Crystal & Space group & Case & Theory & Remark & Result & lab value \\
\hline
NbScLi$_4$N$_4$ & No. 10 & - & PET-OMat-S (machine-learned potential) & - & lowest optical phonon at the zone centre (negative if imaginary) -181.5 cm⁻¹ & - \\
NbTa$_7$C$_2$N$_2$ & No. 6 & -1.2% biaxial strain in the (010) plane & MACE-MPA-0 (machine-learned potential) & - & energy relative to the unstrained cell 6.229 meV/atom; mean in-plane stress, positive in tension -6.262 GPa & - \\
In4Sb3As & P-43m & - & DFT (PBE) & - & shear modulus (Hill average) 19.51 GPa; Young's modulus (Hill average) 50.19 GPa; elastic constant C11 57.03 GPa; elastic constant C12 30.24 GPa; elastic constant C44 25.10 GPa; Poisson's ratio (Hill average) 0.286 & - \\
NbTaLi$_2$O$_6$ & No. 99 & - & DFT (PBE) & - & volume 12.7 Å³ per atom & - \\
NbTaNa$_2$O$_6$ & No. 225 & - & DFT (PBE) & - & volume 12.6 Å³ per atom & - \\
GeSb2S4 & I-4m2 & - & r2SCAN+rVV10 & - & volume 22.7 Å³ per atom & - \\
Zn$_6$SeTe$_5$ & No. 156 & -1% uniaxial strain along [1-100] & DFT (PBEsol) & - & hole mass (harmonic mean over directions) 0.218 m_e; energy relative to the unstrained cell 0.646 meV/atom; uniaxial stress, positive in tension -0.652 GPa & - \\
HgNa$_2$O$_2$ & No. 139 & +2.4% biaxial strain in the (001) plane & PW91 & doubtful & hole mass (harmonic mean over directions) 1.979 m_e & - \\
HfO$_2$ & No. 29 & - & DFT (LDA) & - & theoretical band gap 4.29 eV & HfO2 (phase not stated): band gap = 5.65 eV (300 K) \\
10H-ZnS & P63mc & - & DFT (LDA) & - & hole mass (harmonic mean over directions) 0.392 m_e & ZnS (phase not stated): hole mass = 0.58 m_e (300 K, zincblende and wurtzite not distinguished) \\
CuO$_2$ & No. 63 & at 20 GPa & r2SCAN+D3(BJ) & - & density of states within about 0.2 eV of the Fermi level 0.731 states/eV per atom & - \\
TiSi$_2$C$_3$ & No. 156 & - & DFT (PBE) & - & mean electron mass 0.98 electron masses & - \\
Ti3Ta3Al2C4 & P3m1 & -0.5% biaxial strain in the (10-10) plane & MACE-MPA-0 (machine-learned potential) & - & energy relative to the unstrained cell 0.852 meV/atom; mean in-plane stress, positive in tension -2.148 GPa & - \\
Al$_2$PAs & No. 115 & - & DFT (PBE) & - & bulk modulus 75 GPa & - \\
ScLuSi$_2$O$_7$ & No. 5 & - & PBE0 & - & theoretical smallest direct gap 7.399 eV & - \\
HfAl$_2$CaO$_6$ & No. 44 & -1.2% uniaxial strain along [100] & DFT (PBEsol) & - & hole mass (harmonic mean over directions) 1.099 m_e; energy relative to the unstrained cell 1.421 meV/atom; uniaxial stress, positive in tension -3.565 GPa & - \\